{"compound": "CrRh4", "space_group": "I4/m", "system": "-2% biaxial strain in the (001) plane", "method": "DFT (PBEsol)", "calculated bandgap energy [eV]": 0.00}
{"compound": "InTaO4", "space_group": "#5", "method": "HSE06 hybrid DFT", "crystal density [g cm⁻³]": 8.223, "average distance from each atom to its closest neighbor [Å]": 1.958, "unit cell dimension a [Å]": 9.644, "cell parameter along the b axis [Å]": 11.57, "length of lattice vector c [Å]": 7.083, "conventional unit-cell parameter β [°]": 132.6}
{"compound": "PbTaNbO6", "space_group": "#2", "system": "ordered, space group P-1, 67% unlike pairs", "method": "DFT (PBEsol)", "remark": "doubtful: it relaxed to a cell whose proportions differ from the given one's by over 8%", "calculated bandgap energy [eV]": 2.52}
{"compound": "CrPtGa", "space_group": "#156", "method": "r2SCAN meta-GGA", "remark": "doubtful: the cell is unstable against strain in DFT", "elastic tensor component C44 [GPa]": 19.57, "Voigt-Reuss-Hill Poisson ratio ν_VRH": 0.396, "longitudinal sound velocity vl (polycrystalline) [km s⁻¹]": 4.079, "isotropic aggregate VS [km s⁻¹]": 1.691, "Debye temperature from elastic constants [K]": 230.9}
{"compound": "NiAgCuAl", "space_group": "#47", "system": "+3% equibiaxial strain in (001)", "method": "r2SCAN meta-GGA", "first-shell Ni bond distance (max.) [Å]": 2.725, "out-of-plane strain normal to (001) [%]": -3.602}
{"compound": "Fe2CoPdNi4", "space_group": "#123", "method": "DFT (PBEsol)", "remark": "without LO-TO splitting", "ω_max(Γ) [cm^-1]": 273}
{"compound": "Ni8Zn", "space_group": "#139", "method": "DFT (PBEsol)", "D(E) averaged from about 0.2 eV below to about 0.2 eV above EF [states/eV per atom]": 1.553, "spin polarization around the Fermi energy [%]": -69.19, "maximum site-projected spin moment [μB]": 0.509}
{"compound": "Bi2WO6", "space_group": "#41", "system": "biaxially strained by +2% in the (100) plane, cell otherwise fixed", "method": "DFT (PBEsol)", "remark": "doubtful", "average electron effective mass [mₑ]": 1.30}
{"compound": "BaSrHgSi", "space_group": "F-43m", "method": "BEEF-vdW", "bulk elastic modulus [GPa]": 30}
{"compound": "Al2NP", "space_group": "#160", "method": "rev-vdW-DF2", "average volume per atom [Å3/atom]": 15.2}
{"compound": "TiAg5", "space_group": "#123", "method": "EAM (force field)", "lowest zone-center optical phonon frequency (negative if imaginary) [cm^-1]": 55.07}
{"compound": "InGa6N7", "space_group": "#146", "method": "r2SCAN+SOC", "remark": "doubtful: it includes the strain energy of another functional's geometry", "ΔEf [eV atom⁻¹]": -0.55}